DFT results

Formula	Space group	System	Theory	Remark	Result
β-Si3N4(0001) covered with NH2 (6.0 nm⁻²) and NH (6.0 nm⁻²)	-	band of the symmetric Mo-Cl stretch of Cl bonded to Mo (one mode per cell) at the reacting site after the step N-H* + MoCl5 → N-MoCl4* + HCl, in-plane cell area of 1.5 nm²	rev-vdW-DF2	such values missed their lab check in r2SCAN+rVV10; the product may have lower forms; less sure, as it couples to atoms that were held	harmonic wavenumber 338 cm-1
amorphous HfO2 surface with an OH density of 6.7 nm⁻²	-	(cyclopentadienyl)tris(dimethylamido)hafnium adsorbed on a full inhibitor layer of ethanethiol (bound by EtSH + OH* → C2H5S* + H2O; 3.3 per nm²), less one molecule per cell,, A = 1.19 nm² per cell	transition-state theory on rev-vdW-DF2//r2SCAN+rVV10	not checked against measurements; one patch of a glass that a learned potential made; with estimated vibrations	Arrhenius activation energy of molecular desorption (250 °C) 0.96 eV; log10 of the rate constant of molecular desorption in s⁻¹ (150 °C) 7.6; log10 of the rate constant of molecular desorption in s⁻¹ (250 °C) 9.8; log10 of the rate constant of molecular desorption in s⁻¹ (350 °C) 11.3
CH3CHCH2 on the N/Ti-terminated (100) surface of TiN	-	-	rev-vdW-DF2	this method missed its lab check	adsorption energy (negative if bound) -0.53 eV; formation energy (against CH4(g) and H2(g)) 2.30 eV
an O vacancy near the interface of HfO2 on Si(001)	-	0.3 Å into the amorphous HfO2 from interface 1, the upper (001) face of Si against HfO2, at a site bonded to 1 Hf + 2 Si	HSE06	one site in one model; the defect moves or rebonds away from this site	net spin moment (charge state 0) 0.00 μB; shortest distance across the vacancy, Si-Si (charge state 0) 2.39 Å
Mo	Im-3m	free-standing 1.18 nm thick (111) film, 13 atomic layers, 300 K, current along [10-1], by projection on atomic spheres	r2SCAN	-	share of the ballistic conductance (layer 7 from the top) 4.8 %
gas-phase dissociative electron attachment e⁻ + SiMe(NEt2) → Si(NEt2) + CH3⁻	-	-	B2GP-PLYP-D3(BJ)//ωB97X-D3(BJ)	not checked against measurements	thermochemical threshold energy at 0 K 3.04 eV
the gas-phase dissociative ionization e⁻ + MnI(CO)2 → MnI(CO)⁺ + CO + 2 e⁻	-	-	PBE0-D3(BJ)//ωB97X-D3(BJ)	not checked against measurements	thermochemical threshold energy at 0 K 7.93 eV
SiO2(101) (α-cristobalite, single SiOH: 4.9 nm⁻²)	-	C atom (in C3H8Si; bonded to 3 H and Si; one of 2 alike) of the adsorbed product of the step O-SiMe3* + H → O-SiMe2(CH2)* + H2 (earlier: SiMe3(NMe2) binds at O-H and loses NMe2 as HNMe2), areal coverage of 0.61 per square nanometer	r2SCAN on r2SCAN+rVV10 geometries	the product may have lower forms	Bader charge of C (ground state) -0.78 e; Bader charge of C (with the core hole, counting its charge) -1.41 e; adsorbate's gain of Bader electrons with the core hole (which overstates the charge transfer) 0.07
Ru interstitial in a-GeSe2	-	averaged over the lowest-energy site in each cell	DD-PBE0 on r2SCAN geometries	not checked against measurements; a learned potential made the glass; the guest binds to a flaw of the glass in some cells; charge or spin leaves the guest in some cells; inside a band	transition level above valence band (+3/+2) -0.37 eV
Si/Ti-terminated (131) surface of C54-type TiSi2 containing one P-on-Ti point defect 2.8 Å deep	-	lattice constants ordered a < b < c, phosphorus displaced from the site upon relaxation	RPBE on rescaled rev-vdW-DF2 geometries	the same calculation in rev-vdW-DF2 missed its lab check on pure metals; metastable, as a structure with a displaced host atom lies lower	substitution energy (P taken from gaseous PH3 minus 3/2 H2, Ti returned to solid Ti) 3.46 eV; segregation energy (from the like site 4.6 Å deep, negative if this site is favored) -0.27 eV
the gas-phase dissociation Si(OMe)2(OiPr)⁻ → Si(OMe)2 + OiPr⁻	-	-	ωB97M-V//ωB97X-D3(BJ)	not checked against measurements	dissociation energy at 0 K 2.55 eV
InGaZnO4 in a low-density amorphous state at 4.75 g/cm³	-	O atom (bonded to 1 In, 1 Ga and 1 Zn; 3.00 Å from the defect) at an O vacancy holding two H (charge +2; as one H on metal and a hydroxyl; the missing O was bonded to 1 In and 3 Zn; nearest metals Zn at 1.9 Å, In at 1.9 Å, Zn at 2.0 Å, Zn at 3.1 Å and Zn at 3.2 Å)	r2SCAN	not checked against measurements; a learned potential made the glass; without the cell's charged background, about 0.2 eV higher per unit of positive charge; with the core hole its sign may differ	initial-state O 1s binding-energy shift (relative to its element's mean in the defect-free film) 0.17 eV; initial-state O 1s binding-energy shift (relative to the same atom without the defect) 0.06 eV
gaseous RuF2Cl2	-	name: dichlorodifluororuthenium	r2SCAN-D4//ωB97X-D3(BJ)	a ground state's spin is unsure	electronic energy of the quintet relative to the triplet -0.23 eV; electronic energy of the singlet relative to the triplet 0.19 eV
cuprite Cu2O	-	chlorine on the oxygen site paired with hydrogen at an interstitial site, most stable configuration of each charge state	HSE06	not checked against measurements	transition level above valence band (0/-1) 1.90 eV; pressure coefficient of the transition level's height above the valence band (0/-1) -59 meV/GPa; pressure coefficient of the transition level's depth below the conduction band (0/-1) 83 meV/GPa
bare AlN(10-10)	-	surface N atom (bonded to 4 Al; 0.1 Å below the adsorbate-free surface's top heavy atom) beside the adsorbed product of the step MoO2Cl2 → MoO2Cl* + Cl*, coverage 1.08 per nm²	r2SCAN+rVV10	the product may have lower forms	shortest bond length N-Al 1.87 Å; longest bond length N-Al 1.93 Å
(0001) face of ruthenium with one oxygen atom incorporated substitutionally in its first atomic layer	-	optimized geometry has O off its nominal site	RPBE on rescaled rev-vdW-DF2 geometries	the same calculation in rev-vdW-DF2 missed its lab check on pure metals	substitution energy (O taken from gaseous H2O minus H2, Ru returned to solid Ru) 1.17 eV; segregation energy (from the like site 4.2 Å deep, negative if this site is favored) -2.89 eV
gas-phase dissociative ionization e⁻ + TiCpH3 → TiH3⁺ (rearranged) + Cp + 2 e⁻	-	-	PBE0-D3(BJ)//ωB97X-D3(BJ)	not checked against measurements	thermochemical threshold energy at 0 K 10.91 eV
aqueous [Cu(C3H4N2)(H2O)4]²⁺	-	square pyramidal, doublet, ligand bound by 1 ring N, protonated at ring N; ligand, in any protonation state: imidazole	B3LYP-D4/C-PCM with no outer waters	-	bond length from Cu to the ligand's ring N 1.955 Å; shortest bond length from Cu to water 2.023 Å; longest bond length from Cu to water 2.239 Å
single Ru_ad on Si(111) with all top-layer Si atoms singly H-terminated	-	any adsorbate–surface reaction included	HSE06+D3(BJ)//r2SCAN+rVV10	the same calculation in r2SCAN+rVV10 missed its lab check; it reacts with the surface, and a lower structure may well be missing	binding energy against the free atom (positive if bound) 3.55 eV
gas-phase oxidative addition Rh(C2H4)Cp + Si2H6 → Rh(C2H4)(SiH3)2Cp	-	-	ωB97X-D3(BJ)	-	Hirshfeld charge on the Rh in the first reactant 0.31 e; Si-Si distance (reacting bond in the second reactant) 2.33 Å; Si-Si Mayer bond order (reacting bond in the second reactant) 0.95; Hirshfeld charge on the Si at the reaction site in the second reactant 0.2 e
0°-aligned WSe2/WSe2 bilayer with both layers on AbA sites	-	εxx = εyy = -4%, atomic planes listed from the bottom, A/B/C for anions and a/b/c for cations	HSE06-D3(BJ) on r2SCAN+rVV10 geometries	not checked against measurements; sensitive to the layer spacing, which this method didn't relax	energy relative to AbA BcB stacking 129.65 meV per unit cell
IrGe4	P3121	r2SCAN structure	r2SCAN + Boltzmann transport with a constant mean free path	this method missed its lab check; so anisotropic that a polycrystal's value can lie far from the mean	ordinary weak-field Hall coefficient at 295 K (negative if electron-like) (field along a) 10.0 ×10⁻¹⁰ m³/C; ordinary weak-field Hall coefficient at 295 K (negative if electron-like) (field along c) 46.9 ×10⁻¹⁰ m³/C; ordinary weak-field Hall coefficient at 295 K (negative if electron-like) (averaged over directions) 22.3 ×10⁻¹⁰ m³/C
theta-Al2O3	-	fluorine on the oxygen site paired with nitrogen on the oxygen site, most stable configuration of each charge state	HSE06	the supercell may bias an open shell's anisotropy; its two charges lie on unlike sites or axes; not checked against measurements	transition level above the valence band top at a hydrostatic volume change of -1.5% (+1/0) 1.852 eV; transition level above the valence band top at a hydrostatic volume change of +1.5% (+1/0) 1.845 eV; transition level above the valence band top at -2% biaxial strain in the (001) plane (+1/0) 1.843 eV; transition level above the valence band top at +2% biaxial strain in the (001) plane (+1/0) 1.903 eV; transition level above the valence band top at -1% strain under uniaxial stress along [100] (+1/0) 1.854 eV; transition level above the valence band top at +1% strain under uniaxial stress along [100] (+1/0) 1.844 eV
wurtzite GaN with Ca on 4.17% of the cation sites and Si on 4.17% of the cation sites	-	stress-free, one quasi-random Ga44Ca2Si2N48 cell, uniform polarization reversal through the layered hexagonal structure	r2SCAN+rVV10	this method missed its lab check; real films switch at far lower fields	intrinsic coercive field from the path's steepest slope (forward) 42.7 MV/cm; intrinsic coercive field from the path's steepest slope (backward) 43.0 MV/cm
addition channel of the gas-phase MoO2Cl2 + BH3 reaction leading to MoH(O)(BH2O)Cl2	-	-	ωB97M-V//ωB97X-D3(BJ)	not checked against measurements	transition-state enthalpy at 298 K (relative to the separated reactants, singlet path, step 2 of 2) -57.4 kJ/mol
atomic C adsorbed on Si-terminated CoSi2(111) precovered with 3.6 CO per nm²	-	1.12 nm² cell	r2SCAN+rVV10//rev-vdW-DF2	the same calculation in rev-vdW-DF2 missed its lab check on clean surfaces	formation energy (against CH4(g) and H2(g)) 3.87 eV
gaseous Cd2(S2CNEt2)4 in the saturated vapor over solid Cd2(S2CNEt2)4	-	molecular solid, P21/c, 2 f.u. per primitive cell	r2SCAN+rVV10//rev-vdW-DF2	the same calculation in rev-vdW-DF2 missed its lab check on differences between like compounds; melting and decomposition are ignored	mole fraction (at the temperature where the vapor pressure is 1 Torr) 0.00014
elementary step SiH3F* → SiH3* + F* on Si-terminated MoSi2(10-11) (hexagonal phase)	-	-	r2SCAN+rVV10//rev-vdW-DF2	not checked against measurements	reaction energy (each species adsorbed separately) -0.85 eV
stack of SiO2 on the polar faces of 4H-SiC (model 2)	-	interface 2, the C face, (000-1), of 4H-SiC against SiO2	HSE06	one small model of the interface; this method missed its lab check	valence band offset (VBM of 4H-SiC less that of amorphous SiO2) 2.72 eV; conduction band offset (CBM of amorphous SiO2 less that of 4H-SiC) 1.62 eV
amorphous TiO2 surface with an OH density of 4.1 nm⁻²	-	reaction aniline → aniline* (which only swaps a proton with the surface), A = 1.46 nm² per cell	HSE06-D3(BJ)//r2SCAN+rVV10	r2SCAN+rVV10 missed its lab check on barriers; one patch of a glass that a learned potential made; the saddle may be that of another motion; the step only swaps a proton, and leaves the molecule whole	activation barrier (from the adsorbed state) 1.30 eV; transition-state energy (relative to the separated reactants) -0.15 eV
SiO2 (amorphous, Si:OH = 6:1, model formula Si36O75H6)	-	one NH3 molecule, at the bottleneck of one simulation cell, within a ring of 11 Si and 11 O, centered 2.04 Å from the nearest atom of the unperturbed glass, shortest contact H···O 2.18 Å	rev-vdW-DF2 on r2SCAN+rVV10 geometries	not checked against measurements; the glass is a bond-switching model; one of the path's saddles is unconfirmed, so the barrier may be too low; a lower path may be missing	barrier to permeation (highest point of the easiest path through the glass, relative to the free gas) 0.00 eV; barrier to diffusion (highest point of the easiest path through the glass, relative to the lowest site) 0.84 eV
the gas-phase dissociative ionization e⁻ + InMe3(C2H4) → InMe3⁺ + C2H4 + 2 e⁻	-	-	ωB97M-V//ωB97X-D3(BJ)	not checked against measurements	thermochemical threshold energy at 0 K 8.34 eV